Compound  Space group  Case  Method  Result
Sn2ZnBeAs4  I-42m  (100)-oriented surface, 8.7 Å film  DFT (r2SCAN)  surface energy per unit area 0.98 J/m^2
SnRh4Sc5  P4/mmm  -  DFT-PBEsol  heat of formation -0.92 eV/atom
MgPSe3  -  isolated sheet  SCAN+rVV10  CBM depth below vacuum 3.75 eV
GaIn2Sb3  C2/m  Cd substitutional on Ga, 1 in 4  hybrid DFT (HSE06)  substitutional energy -0.10 eV